Q: What does hybrid DFT (HSE06) give for Nb at a substitutional site in Ge (lowest-energy structure taken separately for each charge) (remark: a charge isn't stable at this strain)?
A: The defect level (0/-1) above E$_{v}$ with +2% biaxial strain in the (001) plane, in the energetically preferred orientation is -0.010 eV.